At the PET-OMAD-S (machine-learned potential) level, YCl [R-3m] shows a lowest optical phonon frequency at Γ (imaginary shown as negative) of 49.54 cm-1.
According to r2SCAN+rVV10, CrFe4Co [F-43m] (same cell size and shape as CrFe4Pd) has a net spin moment of 2.59 μB per atom.
According to PET-OMAD-S (machine-learned potential), SnPbGe2 [Pmc21] ((001) biaxial strain, ε = +1.6%) (remark: without LO-TO splitting) has a highest phonon wavenumber at q = 0 (without LO–TO splitting) of 208 cm-1.
At the HISS level, LaZn4Pd [F-43m] shows a calculated electronic band gap of 0.00 eV.
According to r2SCAN-L, PtLiZn [I4mm] has an electronic density of states near the Fermi level (within about 0.2 eV) of 0.370 states/eV per atom and a mean Fermi velocity ⟨vF⟩ of 6.239 10⁵ m/s.
At the GGA-PBEsol level, RuCuGa [P4/nmm] shows a formation energy from the elements of -0.12 eV/atom.
According to r2SCAN+D3(BJ)-ATM, CsNaCdO2 [C2/m] has a conduction-band effective mass of 0.32 m0.
According to HSE06+D3, YClI2 [C2/m] has a theoretical density of 3.724 g/cm3, a mean nearest-neighbour (NN) spacing of 2.832 angstrom, an a-axis lattice constant of 7.562 angstrom, a lattice parameter b of 12.43 angstrom, a cell length c of 7.541 angstrom and an interaxial angle β in the conventional cell of 107.8 °.